Within DFT (PBEsol), TiTaNb (P3m1) is found to have a lattice parameter a of 4.592 Å, a c-axis lattice parameter of 2.827 Å, a density of 10.35 g/cm3 and a mean distance to the closest neighbouring atom of 2.780 Å.
Within r2SCAN meta-GGA, ordered W0.75Mo0.25C (Pmm2) is found to have a lattice parameter a of 2.912 Å, a b-axis length of 5.663 Å, a c-axis lattice parameter of 5.043 Å, a density of 13.89 g/cm3 and a mean distance to the closest neighbouring atom of 2.195 Å.
Within r2SCAN meta-GGA, Al2InNP2 (I-4m2) is found to have a lattice parameter a of 3.731 Å, a c-axis lattice parameter of 15.33 Å, a density of 3.811 g/cm3, a mean distance to the closest neighbouring atom of 2.205 Å, a minimum distance from In to its nearest neighbors of 2.479 Å and a maximum distance from In to its first-shell neighbors of 2.479 Å.
Cu3Au2Sn (C2/m) (-1% biaxial strain in the (010) plane) was studied in r2SCAN meta-GGA, where its lattice parameter a equals 8.814 Å, its b-axis length equals 3.532 Å, its c-axis lattice parameter equals 6.364 Å, its density equals 12.52 g/cm3, its mean distance to the closest neighbouring atom equals 2.628 Å and its minimum distance from Au to its nearest neighbors equals 2.621 Å.
Within r2SCAN meta-GGA, PdZn2 (P-3m1) is found to have a lattice parameter a of 2.826 Å, a c-axis lattice parameter of 6.266 Å, a density of 9.086 g/cm3 and a mean distance to the closest neighbouring atom of 2.619 Å.
Within r2SCAN meta-GGA, LiFePb2O6 (R3) is found to have a lattice parameter a of 5.358 Å, a c-axis lattice parameter of 13.81 Å, a density of 8.319 g/cm3 and a mean distance to the closest neighbouring atom of 1.952 Å.
NOP (I212121) was studied in r2SCAN meta-GGA, where its lattice parameter a equals 4.441 Å, its b-axis length equals 4.770 Å, its c-axis lattice parameter equals 7.015 Å, its density equals 2.726 g/cm3, its mean distance to the closest neighbouring atom equals 1.569 Å and its minimum distance from N to its nearest neighbors equals 1.558 Å.
I4MgV (R-3m) was studied in r²SCAN+D3(BJ), where its lattice parameter a equals 4.116 Å, its c-axis lattice parameter equals 40.94 Å, its density equals 4.834 g/cm3, its mean distance to the closest neighbouring atom equals 2.882 Å, its minimum distance from Mg to its nearest neighbors equals 2.910 Å and its maximum distance from Mg to its first-shell neighbors equals 2.910 Å.
Within r2SCAN meta-GGA, Mo2Si3Ti (Amm2) (+0.75% uniaxial strain along [010]) is found to have a lattice parameter a of 4.548 Å, a b-axis length of 4.605 Å, a c-axis lattice parameter of 8.167 Å, a density of 6.291 g/cm3, a mean distance to the closest neighbouring atom of 2.623 Å and a minimum distance from Mo to its nearest neighbors of 2.603 Å.
Within r2SCAN meta-GGA, M-type LuTaO4 (C2/c) (-1.6% biaxial strain in the (001) plane) is found to have a lattice parameter a of 6.807 Å, a b-axis length of 10.66 Å, a c-axis lattice parameter of 5.028 Å, a density of 10.00 g/cm3, a mean distance to the closest neighbouring atom of 1.952 Å and a minimum distance from O to its nearest neighbors of 1.858 Å. As measured, unstrained LuTaO4 (phase not stated) has a density of 9.75 g/cm³.
Mg3O7Zn4 (R3m) (+1% biaxial strain in the (0001) plane) was studied in r2SCAN meta-GGA, where its lattice parameter a equals 3.257 Å, its c-axis lattice parameter equals 54.69 Å, its density equals 4.426 g/cm3, its mean distance to the closest neighbouring atom equals 1.975 Å, its minimum distance from Mg to its nearest neighbors equals 1.974 Å and its maximum distance from Mg to its first-shell neighbors equals 1.986 Å.
HfS2Se4Zr2 (P3m1) was studied in r²SCAN+D3(BJ), where its lattice parameter a equals 3.734 Å, its c-axis lattice parameter equals 18.23 Å, its density equals 5.587 g/cm3, its mean distance to the closest neighbouring atom equals 2.625 Å, its minimum distance from Zr to its nearest neighbors equals 2.562 Å and its maximum distance from Zr to its first-shell neighbors equals 2.693 Å.